Simulation summary

DFT-r2SCAN predicts that interfacial Fe at coincident Mo(001)/TiN(001) (most energetically favourable site, 1 impurity atom per 0.79 nm², cell matching 8:9, misorientation 45°, strain on TiN -0.7%/-0.7%) (remark: an idealized interface, with no sites tried inside the TiN) has a shortest Fe-Ti distance from the solute of 2.37 Å, a shortest Fe-Mo distance from the solute of 2.58 Å, a Bader charge of the Fe solute of -0.57 e, a Hirshfeld magnetic moment of the Fe solute of 2.04 μB and a Voronoi volume of the Fe solute of 14.3 Å³.